First-principles data

Calculations on HgMgCd4Se4Te2 (Pmm2) (at 6 GPa) with r2SCAN0+SOC yield a calculated electronic band gap of 2.11 eV. With PET-OMat-S (machine-learned potential), we obtain for MnFe2Si (Pm-3m) (remark: not the ground state) a formation energy per atom of -0.28 eV/atom. With TASK, we obtain for C8H10N2 (P2_1/c) (at 4 GPa) a hole effective mass mh* harmonically averaged over directions of 1.339 m₀. With Stillinger-Weber (force field), we obtain for ordered HgSe0.8Te0.2 (R3m) (+3% biaxial strain in the (0001) plane) a strain energy of 12.58 meV per atom and a ⟨σ∥⟩ (tension positive) of 2.271 GPa. Calculations on the magnesium lead tin selenide MgPbSnSe3 (P3m1) (on the lattice of MgPbSnS3) with MACE-MPA-0 (machine-learned potential) yield a single-crystal elastic constant C44 of 54.21 GPa, a Poisson's ratio (Voigt–Reuss–Hill average) of 0.349, an isotropic aggregate VP of 4.106 km/s, a S-wave velocity of the polycrystalline material of 1.980 km/s and a ΘD (elastic) of 231.7 K. Calculations on the palladium mercury germanide Pd8HgGe2 (C2/m) with MACE-MPA-0 (machine-learned potential) yield a formation energy per atom of -0.35 eV/atom. With DFT-HSE06, we obtain for the yttrium manganese zirconium sulfide Y2MnZrS6 (R3) (-0.8% biaxial strain in the (10-10) plane) a unit cell dimension c of 17.73 Å, a ρ_calc of 3.763 g/cm³, an average nearest-neighbor distance of 2.561 Å, a shortest bond length from Zr to its first coordination sphere of 2.516 Å, a distance from zirconium to the furthest atom in its first coordination sphere of 2.612 Å and a perpendicular strain ε⊥ along the (10-10) normal of 0.830 %. With DFT-PBEsol, we obtain for In2Al2PSb3 (P-4m2) a single-crystal elastic constant C13 of 40.84 GPa, a single-crystal elastic constant C33 of 78.28 GPa, a single-crystal elastic constant C44 of 34.30 GPa, a Poisson's ratio (Voigt–Reuss–Hill average) of 0.283, an empirically predicted hardness HV of 4.068 GPa and an isotropic aggregate VP of 4.319 km/s. With WC, we obtain for SnScIO6 (P312) a conduction-band effective mass of 0.72 m₀. Calculations on the Pd-Mn compound Pd8Mn (I4/mmm) (no spin) with DFT-r2SCAN (remark: doubtful: it includes the strain energy of another functional's geometry) yield an energy referenced to the solution from a ferromagnetic initial guess of 2943 meV per Mn atom. With MACE-MPA-0 (machine-learned potential), we obtain for VMoMnGe (F-43m) (remark: not the ground state; without LO-TO splitting) a highest phonon wavenumber at q = 0 (without LO–TO splitting) of 221 cm^-1. With TASK, we obtain for CuGaSi2O6 (R3) a conduction-band effective mass of 0.41 m₀.